Calculated properties

amorphous InGaZnO4 (cooled at 270 K/ps), O atom (neighbours Ga at 1.92 Å (which has 4 O), In at 2.19 Å (3 O), In at 2.34 Å (5 O), In at 2.40 Å (6 O); 2.75 Å from the defect) at an O vacancy holding one H (charge 0; as H on metal; the missing O was bonded to 2 In and 2 Zn; nearest metals Zn at 1.9 Å, In at 2.0 Å, In at 2.5 Å, Zn at 2.8 Å and In at 3.5 Å)
functional: HSE06 on r2SCAN geometries
remark: a learned potential made the glass; this form is never the stable one in HSE06
integrated s spin density within the atom's PAW sphere: 0.004 electrons
n_p↑ − n_p↓ within the atomic PAW sphere: 0.053 electrons